Simulation summary

BeHgS2 (Cm) (+1.5% biaxial strain in the (001) plane) was studied in r²SCAN+D3(BJ)-ATM, where its mean clamped-ion dielectric constant equals 6.676 and its orientationally averaged refractive index in the long-wavelength limit equals 2.584.

BeMgCd2Te4 (P-42m) was studied in PBEsol, where its mh* (harmonic average over directions) equals 0.291 m_e, its shear modulus (VRH average) equals 17.04 GPa, its Hill-averaged Young's modulus equals 45.23 GPa, its highest Γ-point phonon frequency of the simulation cell equals 409.6 cm⁻¹, its mixing enthalpy with respect to P-43m BeCd3Te4 and P-43m BeMg3Te4 equals -0.256 meV atom⁻¹ and its Hill-averaged Poisson ratio equals 0.328.

monoclinic NbVB8 (C2/m) was studied in HISS, where its theoretical energy band gap equals 0.00 eV.

Within v2-sregTM, tetragonal Ca4GeS5 (I4) (on the lattice of Ca4GeSe5) is found to have a theoretical lowest direct band-gap energy E_dir of 2.940 eV.

Within MS-B86bl, rhombohedral Lu2ZnTiO6 (R-3) (remark: doubtful) is found to have an electron effective mass of 1.76 m_e.

Within r²SCAN+D3(BJ), tetragonal LaSbO4 (I4_1/a) is found to have a static relative permittivity of 18.6.

rhombohedral Hf2InN (R-3m) was studied in r2SCAN, where its mean density of states in a window of roughly ±0.2 eV centred on EF equals 0.351 states/eV per atom, its ⟨vF⟩ equals 5.025 10⁵ m/s, its Drude ħω_p (rms average over x, y and z) equals 4.283 eV, its in-plane Drude plasma frequency equals 4.376 eV, its bare c-axis plasma frequency ωp,c equals 4.091 eV and its product of resistivity and electron mean free path, averaged over directions equals 16.68 10⁻¹⁶ Ω m².

tetragonal PdNi2Sn (P4/mmm) was studied in LDA (remark: doubtful: the average over energy may be far from the value at the Fermi level itself, and can even change the other way), where its mean density of states in a window of roughly ±0.2 eV centred on EF equals 0.555 states/eV per atom.

chalcopyrite ZnSiN2 (at 3 GPa) was studied in HSE06, where its theoretical energy band gap equals 4.61 eV.

tetragonal MgLuNO (P4/mmm) was studied in TM, where its mh* (harmonic average over directions) equals 0.255 m_e.

triclinic MgZnCdSe2Te (P1) was studied in PBEsol (remark: doubtful), where its static relative permittivity equals 9.9.

tetragonal MgHgZn2Te4 (I-4) was studied in r2SCAN, where its heat of formation equals -0.59 eV atom⁻¹.